Calculated properties

LiMg14InS16 (#139) was studied in derived from HSE06, and from the study of doping limits (r2SCAN, against HSE06's band edges), where its span between the two doping limits equals 0.87 eV.
Within derived from HSE06, and from the study of doping limits (r2SCAN, against HSE06's band edges), LiMg6InS8 (#225) is found to have a span between the two doping limits of 1.09 eV.